Simulation summary

Crystal  Symmetry  Method  Result
tetragonal Al2 Ge1 Te1  I-42d, no. 122  r²SCAN+rVV10  magnetic moment per atom 0.00 μB per atom
rhombohedral Mn1 O6 Ti2 Zn1  R3, no. 146  PBEsol+DMFT at 600 K, paramagnetic  largest equal-time local moment along one axis in DMFT 4.81 μ_B; largest persistent on-site moment along one axis in the paramagnetic DMFT solution 4.79 μ_B; DMFT band gap in the paramagnetic phase 2.74 eV
orthorhombic Co1 Ga3 Tm1  Pnma, no. 62  DFT (r2SCAN)  volume per atom 16.6 Å3/atom
orthorhombic B1 Cl1 N2 Sr2  Pnma, no. 62  a fit to the RPA's screening (on r²SCAN's bands)  range-separation parameter of the model dielectric function 1.29 Å⁻¹
orthorhombic Ni1 P1 Ta1  Pnma, no. 62  DFT (r2SCAN)  volume per atom 12.7 Å3/atom
orthorhombic Au3 Pd2  Cmcm, no. 63  the RPA on formation and cohesion (on r²SCAN's orbitals)  E_coh (RPA) 3.49 eV per atom; RPA formation energy -0.09 eV per atom
tetragonal Mn3 Ni1  I4/mmm, no. 139  DFT (r2SCAN)  ΔH_f -0.13 eV per atom
tetragonal Hf2 Zn1  I4/mmm, no. 139  DFT (r2SCAN)  K_0 118 GPa
Cu2Ga2Te3Se  C2  r²SCAN+rVV10  ΔH_f -0.37 eV per atom
TiGeO4  P2/c  AFQMC on cohesion (against r²SCAN)  change in cohesive energy on going from DFT to auxiliary-field QMC -0.06 eV per atom
AlSnO3  P-31m  DFT (r2SCAN)  calculated band gap 2.64 eV
olivine-type Mg₂SnSe₄  -  r²SCAN+rVV10  ΔH_f -1.02 eV per atom
hexagonal lithium strontium phosphate  P6₁, no. 169  SCAN  ΔH_f -2.96 eV per atom
hexagonal In1 Pd1 Yb1  P-62m, no. 189  DFT (r2SCAN)  volume per atom 21.9 Å3/atom
cubic Au3 Ge6 Pd20  Fm-3m, no. 225  DFT (r2SCAN)  magnetic moment per atom 0.00 μB per atom
hexagonal Fe3 Ge1 Ta2  P6₃/mmc, no. 194  DFT (r2SCAN)  ΔH_f -0.24 eV per atom
monoclinic Ba1 O8 P2 Si1  C2/m, no. 12  DFT (r2SCAN)  rigidity modulus 62 GPa; Young modulus 150 GPa
cubic Fe2 Ni1 Si1  F-43m, no. 216  DFT (r2SCAN)  rigidity modulus 94 GPa; Young modulus 246 GPa
tetragonal Be1 Mg1 Sb4 Si2  I-4, no. 82  diffusion Monte Carlo on cohesion (with LDA's fixed nodes, against r²SCAN)  cohesive energy correction ΔE_coh from diffusion quantum Monte Carlo -0.01 eV per atom
Zn3Al2Te6  C2  r²SCAN+rVV10  magnetic moment per atom 0.00 μB per atom
Zr6Co16Si7  Fm-3m  DFT (r2SCAN)  calculated density 7.61 g cm⁻³; decomposition energy ΔE_d (compound minus competing phases) -50 meV/atom; cohesive energy 5.51 eV per atom; Fermi-level density of states 0.43 per eV per atom
AlSiO3  P-31m  r²SCAN+rVV10  K_0 170 GPa
trigonal Cl6 Li2 Sn1  P-31m, no. 162  hybrid DFT (HSE06)  calculated band gap 3.40 eV
monoclinic Al2 Ca3 N4  C2/c, no. 15  hybrid DFT (HSE06)  calculated smallest direct gap 3.75 eV